| compound | space group | case | method | remark | result |
|---|---|---|---|---|---|
| Os (osmium) | P6$_{3}$/mmc, #194 | unsupported (0001) film with a thickness of 0.86 nm, made, 4 ML, T = 300 K, I ∥ [11$\bar{2}$0] | PBEsol + non-self-consistent spin-orbit coupling on rescaled r²SCAN geometries | not checked against measurements | width-normalised Sharvin conductance G$_{Sh}$/W 15.9 G₀/nm; G$_{ballistic}$/A 1.43 ×10¹⁵ S/m²; ballistic conductance per unit area normalised by its bulk value 1.27; conductivity ratio σ/σ$_{bulk}$ assuming equal, constant relaxation times 1.06 |
| sinoite (disilicon dinitride oxide) | - | antisite nitrogen on the oxygen sublattice, charge +1, spin 1, about Cs symmetry, nucleus: N with 3 Si at 1.69 to 1.74 Å, 2.79 Å from the atom with the most spin, mean of 2 alike | HSE | HSE06, which gave the structure, may spread the hole too far | ¹⁴N A-tensor eigenvalue of smallest magnitude -0.80 MHz; ¹⁴N A-tensor eigenvalue of intermediate magnitude -0.83 MHz; principal ¹⁴N hyperfine coupling constant of largest magnitude 3.77 MHz; core polarisation term of the ¹⁴N isotropic HFCC -1.44 MHz |
| amorphous Al2O3 with 7.2 OH per nm² | - | reaction C2H5S* + H* → EtSH at a full inhibitor layer of ethanethiol (bound by EtSH + OH* → C2H5S* + H2O; 4.5 per nm²), 1.11 nm² cell | rev-vdW-DF2//r²SCAN+rVV10 | r2SCAN+rVV10 missed its lab check on layers' densities and losses; an unconfirmed saddle; one patch of a glass that a learned potential made; the slab has a lower form | activation barrier 0.85 eV |
| hydrogenated amorphous carbon with 36 atomic percent hydrogen (simulated as C$_{96}$H$_{54}$) | - | one CO molecule, most stable site in a single supercell, center 2.9 Å from the nearest unperturbed host atom, shortest guest–host distance d(C–H) = 2.68 Å, static | r²SCAN+rVV10 | the glass is a bond-switching model; for the intact gas, which may also react with the glass | q$_{Bader}$(molecule) -0.02 e; bond length of the molecule 1.138 angstrom; maximum host-atom displacement 0.02 angstrom; deformation energy of the glass 0.00 eV |
| free pair of neutral zinc atoms | - | most stable electronic state found within the spin-unrestricted approach | scalar-relativistic r²SCAN | spin-contaminated, so the true ground state's may differ | 2M_S at R = 1 Å 2 |
| H interstitial in amorphous Ga-Zn-O (Ga:Zn = 1:2) | - | 156-atom supercell, sample 7 | HSE | a learned potential made the glass; not checked against measurements; the RPA puts such levels lower in energy | depth of the (+1/-1) level below the conduction band edge with each charge state at its most stable site and only the hydride counted at -1 -0.50 eV; depth of the thermodynamic transition level ε(+1/-1) below the CBM, using the most stable site for each charge -0.48 eV |
| the gas-phase dissociative ionization e⁻ + MoCl5(NCO) → MoCl4(NCO) + Cl⁺ + 2 e⁻ | - | - | PBE0-D3(BJ)//ωB97X-D3(BJ) | not checked against measurements | E$_{th}$ (thermochemical, 0 K) 14.38 eV |
| NiAl (nickel monoaluminide) | Pm$\bar{3}$m, #221 | (2 $\bar{1}$ 1) free surface, unreconstructed, vicinal to Al-ended (100), lowest-energy edge termination in PBEsol at midway chemical potentials, whose least coordinated atom is Al with 6 neighbours, stoichiometric | RPBE on rescaled PBEsol geometries | not checked against measurements | surface energy per unit area (chemical potentials midway between the pure elements' limits) 1.84 J m⁻² |
| pair of neutral Zn and In atoms in vacuum | - | lowest state found, impact parameter b = 0, vs. E$_{cm}$ | scalar-relativistic CCSD(T) | not checked against measurements | internuclear separation at closest approach for E = 1 eV 2.158 angstrom; internuclear separation at closest approach for E = 3 eV 1.935 angstrom; internuclear separation at closest approach for E = 10 eV 1.651 angstrom; internuclear separation at closest approach for E = 30 eV 1.384 angstrom; internuclear separation at closest approach for E = 100 eV 1.113 angstrom; internuclear separation at closest approach for E = 300 eV 0.874 angstrom |
| InGaZnO$_{4}$ (IGZO) | P2/m, #10 | pair made of substitutional aluminum on the gallium site and substitutional silicon on the gallium site, Ga and Zn ordered in rows, charge +1, C1 but nearly Cs symmetry, local vibrational mode: the highest of 6, mainly a stretch of O-Si | r²SCAN | its lab check passed, but had no case like this | harmonic vibrational frequency 911 cm-1; harmonic frequency with the defect's ²⁸Si replaced by ³⁰Si 899 cm-1; harmonic vibrational frequency with ¹⁸O substituted for ¹⁶O at an O site 1.63 Å from the defect Si atom 886 cm-1 |
| acid dissociation [WOF$_{4}$(H$_{2}$O)] ⇌ [WOF$_{4}$(OH)]⁻ + H⁺ in water | - | - | r²SCAN-D4/SMD//B3LYP-D4 with 12 explicit outer waters | the same calculation in ωB97M-V/SMD missed its lab check; the method's mean absolute error on like measurements is 2.6 log units | −log₁₀ K$_{a}$ (T = 25 °C) -4.0 |
| SiHOH* → OH* + SiH* on Si-terminated tetragonal WSi$_{2}$(112) | - | - | optB88-vdW//rev-vdW-DF2 | the same calculation in rev-vdW-DF2 missed its lab check | energy barrier for the surface reaction from the adsorbed initial state 0.41 eV |
| fragmentation of adsorbed RuO(OH) into RuO and OH adspecies on Al-terminated RuAl(100) | - | - | RPBE//rev-vdW-DF2 | this method puts whole depositions too far uphill | reaction energy with each species adsorbed separately 0.11 eV |
| glassy CaMgSi$_{2}$O$_{6}$ | - | reaction Mg-O + H2O → Mg-OH + H-O of one molecule with one Mg-O bond, lowest-lying among such bonds considered | r²SCAN+rVV10 | this method missed its lab check on reaction energies; a learned potential made the glass; the search is unsure in glasses with a metal; the attacked bond doesn't fully break; includes a lasting rearrangement of the glass | overall reaction energy from the free gas molecule and guest-free glass to the product (negative if downhill) -1.21 eV |
| gaseous InMe2(NSi2H6)⁺ | - | doublet, cation of: (disilylamido)dimethylindium | ωB97X-D3(BJ) | - | Hirshfeld partial charge on indium 0.73 e; sum of Hirshfeld atomic charges within each CH3 ligand -0.05 e; Hirshfeld charge on the disilylamido ligand 0.36 e; Hirshfeld spin population on the In atom 0.01; Hirshfeld spin on each CH₃ ligand 0.01; Hirshfeld spin population on the disilylamido ligand 0.97 |
| gas-phase reaction TeH(NEtMe) → TeH + NEtMe | - | - | PBE0-D3(BJ) | - | Te-N bond length to the leaving ligand in the reactant 2.022 angstrom; Wiberg-Mayer bond order to the leaving group (total) 0.92; k$_{rel}$ (relaxed force constant) of the bond undergoing dissociation 245 N/m; net Bader charge on the leaving group in the reactant -0.41 e; bond snapping energy (electronic, unrelaxed fragments) 199 kJ mol⁻¹ |
| SiMe4 adsorbed on Si(111), with one H on each top Si atom | - | not dissociated, surface concentration 0.87E14 cm-2 | ωB97M-V//r²SCAN+rVV10 | not checked against measurements | adsorption energy (negative if bound) -0.34 eV |
| reaction Co(iPr-amd)* → Co* + iPr-amd* on Co/Si-terminated CoSi(100) | - | iPr-amd: N,N'-diisopropylacetamidinate | optB88-vdW//rev-vdW-DF2 | the same calculation in rev-vdW-DF2 missed its lab check; DFT didn't follow the whole path | energy barrier for the surface reaction from the adsorbed initial state 1.33 eV |
| lone aluminum (Al) atom on free-standing pristine monolayer h-BN, lattice stretched 6% in both in-plane directions | - | - | rev-vdW-DF2 on r²SCAN+rVV10 geometries | the same calculation in r2SCAN+rVV10 missed its lab check | depth of the deepest binding site below the free-atom energy (positive if bound) 0.49 eV; E$_{TS}$ − E$_{free}$ atom for penetration through the sheet 2.36 eV |
| Sr interstitial in a-SiO$_{2}$ | - | q = +1, midgap Fermi level, mean over the most stable site in each supercell | DD-PBE0 on r²SCAN geometries | not checked against measurements; a learned potential made the glass | formation energy with μ_Sr set to the energy of an isolated Sr atom -3.00 eV |
| thermally activated (plasma-free) ALD of TaSi$_{2}$ on TaSi$_{2}$(10$\bar{1}$2) with Si termination, exposures in the order TaBr$_{5}$, Si$_{2}$Cl$_{6}$, H$_{2}$ | - | doses: 10 Pa for 2 s then 100 Pa for 10 s then 100 Pa for 10 s, with 5 s purges | a mean-field microkinetic model on rev-vdW-DF2 (worse than guessing on published processes) | this model missed its lab check; some by-products' volatility is assumed; etching; that may be false, as this functional puts deposition too far uphill | net growth per cycle of silicon at a deposition temperature of 400 °C -4.0 atoms/nm²; net growth per cycle of tantalum at a deposition temperature of 400 °C -2.0 atoms/nm² |
| non-crystalline In–Ga–Zn oxide with [In]:[Ga]:[Zn] = 1:1:2 | - | O atom (bonded to 1 Ga and 2 Zn; 3.47 Å from the defect) at an O vacancy (charge 0; the missing O was bonded to 1 Ga and 2 Zn; nearest metals Ga at 1.5 Å, Zn at 1.6 Å, Zn at 2.0 Å, Zn at 3.5 Å and Zn at 3.6 Å) | HSE06 on r²SCAN geometries | such values missed their lab check; a learned potential made the glass | C_Q(¹⁷O) 5.17 MHz |
| SiGe (F-43m) with Bi replacing 0.926% of the Si atoms (2.2×10²⁰ cm⁻³) | - | long-range-ordered alloy, regularly spaced neutral dopants, constrained to the pristine r2SCAN cell, no SO coupling | r²SCAN | the same calculation in HSE06 missed its lab check | optical effective mass m*$_{opt}$ from rigidly filling the undoped host's conduction band with as many electrons 0.315 m_0; unscreened intraband plasma energy ħω_p of the dopant-free host with the Fermi level rigidly shifted to the same electron density 0.974 eV |
| InGaZnO4 (R3m) with Hf on 25% of the Ga sites (3.1×10²¹ cm⁻³) | - | crystal with Ga and Zn in separate layers, periodic array of neutral dopants, at the undoped r2SCAN lattice | r²SCAN | not checked against measurements | average linear lattice strain if the cell were allowed to relax 1.330 %; c-axis lattice strain upon cell relaxation 1.169 %; basal-plane strain upon cell relaxation 1.411 %; solute lattice expansion coefficient (linear strain per solute number density) 4.34 Å³; calculated ΔE$_{g}$ from dopant-induced strain only -0.150 eV |